Computed values

vdW-DF2 gives the (001) BaAg$_4$As$_2$ surface (space group P4$_2$/mnm) (4.3 Å film) an ionization energy of 2.66 eV.
hybrid DFT (HSE06) gives the Br₄Cl₂IrK₂(1 1 0) surface (space group C2/m) (11.5 Å thick film) (remark: doubtful) a computed band gap of 1.08 eV.